Computed values

[PET-MAD-S 1.6 (machine-learned potential)] PbCdSn₂S₄ (C2/m): ΔH_f = -0.6 eV per atom
[hybrid DFT (HSE06)] NbMo₄, (010) film, about 9 Å thick ({110} on the underlying cubic axes), with Re for the outermost Mo: computed E_g = 0.0 eV
[r2SCAN+SOC] CaMg2Rh (Pnma), neutral Rh vacancy, 32-atom cell: mean density of states in a window of roughly ±0.4 eV centred on E_F = 0.491 states/eV per atom
[DFT (PBEsol)] Ni₄Cu₃(100) slab (I4/mmm), 3.7 Å film: γ_surf = 2.4 J/m^2